Simulation summary

C15 ThRu$_{2}$, under biaxial strain of -1% in the (001) plane / PBEsol (remark: without LO-TO splitting) / highest phonon wavenumber at q = 0 (without LO–TO splitting) 254 cm^-1
Ni-Cu-Al compound NiCuAl$_{2}$ [P4/mmm] / PW91 (remark: without LO-TO splitting) / highest phonon wavenumber at q = 0 (without LO–TO splitting) 345 cm^-1
Zr$_{3}$Ge$_{3}$N$_{8}$ [Imm2] / PBEsol (remark: without LO-TO splitting) / highest phonon wavenumber at q = 0 (without LO–TO splitting) 854 cm^-1
Al-Pd-Au compound Al$_{2}$PdAu [Fm$\bar{3}$m] / LDA (remark: without LO-TO splitting) / highest phonon wavenumber at q = 0 (without LO–TO splitting) 267 cm^-1
NbAl2 [I4/mmm] / PBE (remark: without LO-TO splitting) / highest phonon wavenumber at q = 0 (without LO–TO splitting) 320 cm^-1
Al2NP [P-6m2] / LDA (remark: without LO-TO splitting) / highest phonon wavenumber at q = 0 (without LO–TO splitting) 724 cm^-1
Hf3S5Se, sheet / rev-vdW-DF2 (remark: without LO-TO splitting) / highest phonon wavenumber at q = 0 (without LO–TO splitting) 317 cm^-1
InGaPAs [R3m] / PBEsol (remark: without LO-TO splitting) / highest phonon wavenumber at q = 0 (without LO–TO splitting) 315 cm^-1
ilmenite-type ZnSnO$_{3}$ [R$\bar{3}$], +3% biaxial strain parallel to (0001), zero out-of-plane strain / PET-OMat-S (machine-learned potential) (remark: without LO-TO splitting) / highest phonon wavenumber at q = 0 (without LO–TO splitting) 538 cm^-1
CoSn2 [I4/mcm], +3% biaxial strain in the (001) plane / PBEsol (remark: without LO-TO splitting) / highest phonon wavenumber at q = 0 (without LO–TO splitting) 220 cm^-1
C15 Laves phase BaPd2 [Fd-3m] / PET-OMat-S (machine-learned potential) (remark: without LO-TO splitting) / highest phonon wavenumber at q = 0 (without LO–TO splitting) 166 cm^-1
GeMgSeTe [P4/mmm] / PBEsol (remark: without LO-TO splitting) / highest phonon wavenumber at q = 0 (without LO–TO splitting) 257 cm^-1
NbMoIrAg [Pmm2] / PET-OMat-S (machine-learned potential) (remark: without LO-TO splitting) / highest phonon wavenumber at q = 0 (without LO–TO splitting) 235 cm^-1
Sr2NbHfO6 [P4/mmm] / MACE-MPA-0 (machine-learned potential) (remark: without LO-TO splitting) / highest phonon wavenumber at q = 0 (without LO–TO splitting) 689 cm^-1
Zr$_{2}$V$_{2}$GeSi [P4mm] / PET-OMat-S (machine-learned potential) (remark: without LO-TO splitting) / highest phonon wavenumber at q = 0 (without LO–TO splitting) 355 cm^-1
delta-HfN, P = 8 GPa / CHGNet 0.3.0 (machine-learned potential) (remark: without LO-TO splitting) / highest phonon wavenumber at q = 0 (without LO–TO splitting) 262 cm^-1